First-principles data

r2SCAN predicts that rhombohedral Mg2RhZn3 (R-3m, no. 166) has a permittivity at 633 nm (ε1) of -3.8 and a permittivity at 633 nm (ε2) of 18.

r2SCAN gives monoclinic NiAu2Ga2 (P2_1/m, no. 11) a volume of 16.0 Å³/atom.

r2SCAN gives hexagonal La3RuGa3Ge2 (P-62m, no. 189) an electrons per atom (filled shells, Ga 4s) of 1.1, a band centre from the Fermi level (filled shells, Ga 4s) of -6.34 eV, an electrons per atom (filled shells, Ga 4p) of 2.0, a band centre from the Fermi level (filled shells, Ga 4p) of -2.93 eV, an electrons per atom (filled shells, Ge 4s) of 1.3 and a band centre from the Fermi level (filled shells, Ge 4s) of -8.18 eV.

r2SCAN+rVV10 gives Ba2ZnSbS5 (Cmc21) a states at Fermi level with spin-orbit coupling of 0.31 per eV per atom.

r2SCAN gives Sc2TaRh5B2 (P4/mbm) an electrons per atom (filled shells, Sc 3d) of 1.7, a band centre from the Fermi level (filled shells, Sc 3d) of -3.08 eV, an electrons per atom (filled shells, Ta 5d) of 3.7, a band centre from the Fermi level (filled shells, Ta 5d) of -3.65 eV, an electrons per atom (filled shells, Rh 4d) of 8.2 and a band centre from the Fermi level (filled shells, Rh 4d) of -3.65 eV.

r2SCAN predicts that tetragonal MgAu6Ge (I4/mmm, no. 139) has a mean interband ε2 from 800 to 2500 nm of 46.

HSE06 gives LaCu2PuO2Te2 (P4mm) a calculated band gap of 1.89 eV.

r2SCAN predicts that tetragonal Sc2Rh5B2As (P4/mbm, no. 127) has an interband ε2 (0.5 eV) of 32, an interband ε2 (0.75 eV) of 33, an interband ε2 (1 eV) of 25, an interband ε2 (1.25 eV) of 23, an interband ε2 (1.5 eV) of 23 and an interband ε2 (2 eV) of 21.